Nb3B2 in #127, Mg_Nb defect (12-fold site), on 1 of 18 sublattice sites by r²SCAN -> density of states within about 0.4 eV of the Fermi level 0.328 states/eV per atom
Sn5Cu6Au in #187, neutral V_Cu defect (site 2 of 3), periodic cell with 36 atoms by r²SCAN+rVV10 -> density of states within about 0.4 eV of the Fermi level 0.355 states/eV per atom
hcp ruthenium in #194 by GGA-PBEsol -> density of states within about 0.4 eV of the Fermi level 0.797 states/eV per atom
NbRbCs2OF5 in #107 by HSE06 (remark: doubtful: a missing or small moment may come from starting with too little spin, or none) -> density of states within about 0.4 eV of the Fermi level 0.280 states/eV per atom
Al3Cu2Ru in #123, neutral C_i defect, periodic cell with 24 atoms by HSE06 -> density of states within about 0.4 eV of the Fermi level 0.146 states/eV per atom
Co2FeF6 in #162 by r²SCAN (remark: doubtful: the cells may differ in a second way, such as a distortion that only some of them made, so their differences needn't come from the stated change) -> density of states within about 0.4 eV of the Fermi level 0.590 states/eV per atom, spin polarisation near the Fermi level 6.66 %
AgTa3 in #223 by GGA-PBEsol -> density of states within about 0.4 eV of the Fermi level 1.143 states/eV per atom
TaZrHf2S8 in #12 by HISS+SOC -> density of states within about 0.4 eV of the Fermi level 0.271 states/eV per atom
Sn2MnZr3Hf3 in #189, As_Sn defect, doped with 25% arsenic by r²SCAN+rVV10 -> density of states within about 0.4 eV of the Fermi level 0.918 states/eV per atom
FeHfB4 in #65, S_B defect (site 2 of 3), on 1 of 16 sublattice sites by GGA-PBEsol -> density of states within about 0.4 eV of the Fermi level 0.375 states/eV per atom
Ag4Pt4Sc3Y in #8 by HSE12+SOC -> density of states within about 0.4 eV of the Fermi level 0.372 states/eV per atom
D019 SnTi3 by HISS -> density of states within about 0.4 eV of the Fermi level 0.731 states/eV per atom
Cr2Pd9Zn in P4/mmm, Mo substituting for Cr, 1 in 8 by r²SCAN (remark: not the ground state) -> density of states within about 0.4 eV of the Fermi level 1.002 states/eV per atom, spin polarisation near the Fermi level 34.18 %, largest spin moment on one atom 3.378 μB
L12 SnNi3, Ca_Ni defect, doped with 8.33% calcium by r²SCAN -> density of states within about 0.4 eV of the Fermi level 0.652 states/eV per atom
InPdTi in #189 by HSE06 -> density of states within about 0.4 eV of the Fermi level 0.523 states/eV per atom, shear modulus (Hill average) 50.85 GPa, Young's modulus (Hill average) 135.5 GPa, elastic constant C11 223.6 GPa, elastic constant C12 110.3 GPa, elastic constant C13 100.1 GPa
Mo3TiSe5Te3 in #1, neutral V_Mo defect (site 1 of 3), periodic cell with 24 atoms by MS-PBEl -> density of states within about 0.4 eV of the Fermi level 0.630 states/eV per atom